In experiments on FeMoO4 (β (MnMoO4 type, monoclinic), C2/m), the density is 4.368 g/cm³ (X-ray density). At the r2SCAN+U level, monoclinic FeMoO4 (ferrous molybdate) [#13] shows a calculated density of 5.37 g/cc and a decomposition energy ΔEd (compound minus competing phases) of 8 meV atom⁻¹.
According to DFT-r2SCAN, orthorhombic tantalum cobalt boride (Ta3CoB4) [#62] has a calculated density of 12.80 g/cc, a decomposition energy ΔEd (compound minus competing phases) of 87 meV atom⁻¹, a cohesive energy of 7.34 eV per atom and a DOS at EF of 0.30 per eV per atom.
At the r2SCAN+rVV10 level, tetragonal zinc indium telluride (ZnInTe) [#139] shows a calculated density of 5.89 g/cc, a decomposition energy ΔEd (compound minus competing phases) of 260 meV atom⁻¹, a cohesive energy of 2.37 eV per atom and a DOS at EF of 0.38 per eV per atom.
According to r2SCAN+U, tetragonal nickel palladium fluoride (NiPdF4) [#123] has a calculated density of 5.28 g/cc and a decomposition energy ΔEd (compound minus competing phases) of 222 meV atom⁻¹.
At the r2SCAN+rVV10 level, monoclinic manganese aluminum arsenide (Mn3AlAs3) [#8] shows a calculated density of 5.25 g/cc, a decomposition energy ΔEd (compound minus competing phases) of 106 meV atom⁻¹, a cohesive energy of 3.69 eV per atom and a DOS at EF of 0.21 per eV per atom.
At the DFT-r2SCAN level, triclinic NaTi2Ge2NOF18 [#2] shows a calculated density of 3.04 g/cc, a decomposition energy ΔEd (compound minus competing phases) of -13 meV atom⁻¹ and a cohesive energy of 4.47 eV per atom.
At the DFT-r2SCAN level, CaFeIn [I4/mmm] shows a calculated density of 5.18 g/cc, a decomposition energy ΔEd (compound minus competing phases) of 356 meV atom⁻¹, a cohesive energy of 3.08 eV per atom and a DOS at EF of 0.49 per eV per atom.
At the DFT-r2SCAN level, orthorhombic manganese cobalt phosphide (MnCoP) [#62] shows a calculated density of 7.10 g/cc, a cohesive energy of 4.41 eV per atom and a DOS at EF of 0.29 per eV per atom.
At the DFT-r2SCAN level, tetragonal strontium nickel carbide (SrNiC) [#139] shows a calculated density of 4.64 g/cc, a decomposition energy ΔEd (compound minus competing phases) of 243 meV atom⁻¹ and a cohesive energy of 4.60 eV per atom.
According to r2SCAN+rVV10, trigonal magnesium gold indium selenide (MgAuInSe2) [#147] has a calculated density of 7.13 g/cc, a decomposition energy ΔEd (compound minus competing phases) of 75 meV atom⁻¹, a cohesive energy of 3.52 eV per atom and a DOS at EF of 0.14 per eV per atom.
At the DFT-r2SCAN level, CoGeS3 [I41/amd] shows a calculated density of 3.42 g/cc, a decomposition energy ΔEd (compound minus competing phases) of 257 meV atom⁻¹, a cohesive energy of 3.70 eV per atom and a DOS at EF of 0.39 per eV per atom.
According to r2SCAN+U+rVV10, hexagonal holmium cobalt iron chloride (HoCoFeCl7) [#186] has a calculated density of 3.17 g/cc and a decomposition energy ΔEd (compound minus competing phases) of 206 meV atom⁻¹.
According to DFT-r2SCAN, tetragonal Sc-Ti-Mn compound ScTi2Mn [#129] has a calculated density of 4.73 g/cc, a decomposition energy ΔEd (compound minus competing phases) of 72 meV atom⁻¹, a cohesive energy of 4.15 eV per atom and a DOS at EF of 0.62 per eV per atom.
At the r2SCAN+U level, BaNi2Cl6 [P-1] shows a calculated density of 3.11 g/cc and a decomposition energy ΔEd (compound minus competing phases) of 30 meV atom⁻¹.
At the DFT-r2SCAN level, triclinic barium manganese aluminum nitride (Ba2MnAlN3) [#2] shows a calculated density of 5.55 g/cc, a decomposition energy ΔEd (compound minus competing phases) of 140 meV atom⁻¹ and a cohesive energy of 4.48 eV per atom.
At the DFT-r2SCAN level, Sr5As2S2 [P-4m2] shows a calculated density of 3.89 g/cc, a decomposition energy ΔEd (compound minus competing phases) of 69 meV atom⁻¹ and a cohesive energy of 4.07 eV per atom.